DFT results

When an O atom (bonded to 1 In, 1 Ga and 1 Zn; 3.58 Å from the defect) at an O vacancy holding one H (charge +1; as H on metal; the missing O was bonded to 1 In, 1 Ga and 1 Zn; nearest metals Zn at 2.0 Å, Ga at 2.0 Å, In at 2.5 Å, Ga at 2.7 Å and Ga at 3.1 Å) in amorphous InGaZnO4 is calculated with LAK on r²SCAN geometries (remark: such values missed their lab check; a learned potential made the glass), the ¹⁷O C_Q is 4.71 MHz.